Computed values

When an ordered monolayer of C6H6O (R-OH → RO* + H*, R = phenyl, H* on a surface anion) on clean MgO(100) surface (molecular coverage 3.25 nm⁻², 2 per periodic cell) is calculated with rev-vdW-DF2 (remark: this kind of calculation missed its lab check; such tilts were far too large; protons moved, so the layer isn't quite the equation's product), the average angle between the molecular tails and the surface normal is 57 °. When an O atom (bonded to 3 Ga at 1.86 to 1.89 Å) in Ga₂O₃ in the amorphous state (no defects, quench #5) is calculated with r2SCAN with semicore states (remark: such values missed their lab check; a learned potential made the glass), the C_Q (e²qQ/h) of ¹⁷O is 5.67 MHz. When the band of the rock of CH3 bonded to N (mixed with the N-C stretch of CH2 bonded to C and N; rock of CH3 bonded to C; the higher in wavenumber of 2 such; one mode per cell) at the reacting site after the step N-Hf(NH2)(NEtMe)2* + NH3 → N-Hf(NH2)2(NEtMe)* + HNEtMe (earlier: Hf(NEtMe)4 binds at N-H and loses NEtMe as HNEtMe, then NH3 replaces the grafted group's NEtMe with NH2, releasing HNEtMe) on (0001) surface of β-Si₃N₄ bearing 6.0 NH₂ and 6.0 NH per square nanometer (computational cell 1.5 nm² in area) is calculated with rev-vdW-DF2 (remark: such values missed their lab check in r2SCAN+rVV10; the product may have lower forms), the harmonic vibrational wavenumber ν̃ is 1203 cm⁻¹. When CH₃OH* → CH₃O* + H* on Ru(101̄5) already carrying 8.9 × 10¹⁴ CO/cm² (slab area 1.35 × 10⁻¹⁴ cm² per cell) is calculated with harmonic transition-state theory on rev-vdW-DF2 (remark: this method missed its lab check on clean surfaces' barriers; the layer rearranges into a higher form than its reference, and a lower one may exist; the search may have missed a lower arrangement of the layer), the 200 °C forward rate constant, log10(k/s⁻¹) is 8.8, the 300 °C forward rate constant, log10(k/s⁻¹) is 9.6, the 400 °C forward rate constant, log10(k/s⁻¹) is 10.2 and the log10 of the reverse reaction rate per site in s⁻¹ at unit coverages and 300 °C is 5.3. We ran r2SCAN+rVV10 on the reaction Si2H5* → SiH2* + SiH3* (decomposition of an adsorbed fragment; the group's SiH3 moves to a surface Ge atom that is three or more bonds from its site, and its Si atom bonds to a surface Ge atom that is two bonds from its site) at the two atoms of one dimer (Ge-Si2H5 and Ge-H) on clean Ge(001)-(2×1) apart from the reaction site (slab model with a 2.56 nm² lateral cell) (remark: not checked against measurements; the reference surface relaxed to a lower form) and found that its reaction energy for forming the product at the most favorable site found is -0.40 eV. We ran r2SCAN+rVV10 on cation-codoped polar orthorhombic Hf₀.₅Zr₀.₅O₂ containing Si (6.25% of cation sites) and Ce (6.25% of cation sites) (stress-free, Hf₁₄Zr₁₄Si₂Ce₂O₆₄ SQS supercell, one configuration) and found that its effective coordination number of silicon is 4.3, its mean Si bond length is 1.709 Å, its effective coordination number of hafnium is 6.5, its mean Hf bond length is 2.122 Å, its effective coordination number of zirconium is 6.5 and its mean Zr bond length is 2.137 Å. We ran HSE06 on H interstitial near the nitrided SiO₂/4H-SiC interface on the polar (0001) and (000-1) faces (C-face 4H-SiC(0001̄) with nitrided SiO₂, in the amorphous SiO₂ 0.2 Å from interface 2, coordinated to 1 N at charge +1 and 1 C at charge -1) (remark: one site in one model; its rebonding leaves an atom further out short of a bond) and found that its spin-only total magnetic moment of the supercell, charge state 0 is 1 μ_B, its nearest-neighbor distance of the H atom, to C, charge state 0 is 1.095 Å, its q_IAO(H), charge state 0 is 0.21 e and its maximum Hirshfeld spin moment on a single atom (C), charge state 0 is 0.55 μ_B. When the second transition state for Ga–N bond cleavage in Ga(OH)F(H₂O)-NHGa(OH)₂(H₂O) (GaN cluster model) by HCl in aqueous solution (3 further explicit waters, etchant at 1 mol/L, its parts already together, a path on which the metal first binds the new group; at this point: Ga-N breaks) is calculated with ωB97M-V/SMD//B3LYP-D4, the Ga(central)–N(leaving) Wiberg index is 0.08, the charge of the central Ga in Knizia's intrinsic atomic orbital scheme is 1.24 e and the leaving N atom charge (IAO) is -0.99 e. We ran LDA on cation-codoped polar orthorhombic ZrO₂ containing La (12.5% of cation sites) and Mo (6.25% of cation sites) (mechanically free, single Zr₂₆La₄Mo₂O₆₄ SQS, monodomain, long axis as 1, polarization as 3, sign of P taken from the fluorite reference) (remark: not checked against measurements) and found that its piezoelectric strain coefficient d33,f of a laterally clamped film, along c is -7.03 pm/V. We ran r2SCAN+rVV10//rev-vdW-DF2 on HI adsorbed on Mo(110) precovered with 1.1 PhMe per nm² (slab area 1.75 × 10⁻¹⁴ cm² per cell) (remark: the same calculation in rev-vdW-DF2 missed its lab check on clean surfaces; an adsorbed state may be short-lived; the clean surface's cell may differ in width) and found that its ΔE_ads relative to the clean surface (positive = weaker adsorption) is 0.08 eV. We ran ωB97M-V//ωB97X-D3(BJ) on gaseous AsMe(NEtMe) (name: (ethylmethylamido)(methyl)arsenic) (remark: not checked against measurements) and found that its adiabatic IE is 6.28 eV. We ran RPBE//r2SCAN+rVV10 on the reaction Sn-O-H* + SiMe3(NMe2) → Sn-O-SiMe3* + HNMe2 (next cycle's ligand exchange; following O-H* + SnCl4 → O-SnCl3* + HCl and then O-SnCl3* + H2O → O-SnCl2(OH)* + HCl and then O-SnCl2(OH)* + H2O → O-SnCl(OH)2* + HCl and then O-SnCl(OH)2* + H2O → O-Sn(OH)3* + HCl; the grafted Sn is bonded to one O and one OH of the surface) on (101) face of α-cristobalite (SiO₂) bearing 4.9 single silanols (≡Si–OH) per square nanometre (simulation box cross-sectional area: 1.63 nm2) (remark: r2SCAN+rVV10 missed its lab check on barriers; a barrierless path may exist; a higher saddle may lie on the way; the reference surface relaxed to a lower form; the saddle covers only a later part of the step; the starting fragment isn't quite the equation's) and found that its ETS − EIS (activation barrier from the start of the path) is 0.86 eV and its transition-state energy relative to the separated reactants is 0.76 eV. We ran RPBE on Cu at the Mo(110)/Si-terminated 3C-SiC(111) coincidence interface (1 solute per 0.84 nm², 6:5 surface unit cell match, twist angle 19.5°, SiC strain 2.3% and 0.2%) (remark: not checked against measurements; an idealized interface, with no sites tried inside the SiC) and found that its solute binding energy at the most stable site relative to a substitutional site in bulk Mo, negative if bound is -0.45 eV. We ran r2SCAN ΔSCF on r2SCAN+rVV10 geometries on a surface O atom (bonded to 2 Al; 3.7 Å below the adsorbate-free surface's top heavy atom) beside reacted EtOH (split into C2H5O (on Al) and H (on O)) on clean a-Al₂O₃ slab (coverage = 0.90/nm2) (remark: one small patch, and a learned potential made the glass; other products may be lower) and found that its binding energy Eb of the oxygen 1s level with respect to the vacuum level of the surface without adsorbates (calibrated to one measured line) is 535.53 eV, its ΔBE(O 1s) vs. the substrate peak is -1.34 eV, its O 1s core-level shift excluding final-state screening, relative to the same line of the substrate is -1.28 eV and its final-state relaxation term in BE(O 1s) − BE(substrate O 1s) is -0.06 eV. We ran G0W0@ωB97X-D3(BJ)//ωB97X-D3(BJ) on gaseous GaMe(nBu) (name: butyl(methyl)gallium) (remark: not checked against measurements) and found that its binding energy of occupied level 7, counted from the highest, with levels of like energy grouped is 13.2 eV, its binding energy of occupied level 8, counted from the highest, with levels of like energy grouped is 13.7 eV, its binding energy of occupied level 9, counted from the highest, with levels of like energy grouped is 14.6 eV, its binding energy of occupied level 10, counted from the highest, with levels of like energy grouped is 15.8 eV, its binding energy of occupied level 11, counted from the highest, with levels of like energy grouped is 18.9 eV and its binding energy of occupied level 12, counted from the highest, with levels of like energy grouped is 20.8 eV. We ran r²SCAN on a Zn atom (bonded to 4 O and 1 H; to 4 O without the defect; 1.85 Å from the defect) at interstitial H (charge -1; as H on metal; nearest metals In at 1.8 Å, Zn at 1.9 Å, In at 2.8 Å, Zn at 2.9 Å and In at 2.9 Å) in amorphous In-Zn mixed oxide with a molar In-to-Zn ratio of 5:1 (remark: such values missed their lab check; a learned potential made the glass; usually not the lowest form at this charge) and found that its ⁶⁷Zn NMR quadrupolar coupling parameter C_Q is -14.8 MHz and its quadrupolar asymmetry is 0.62.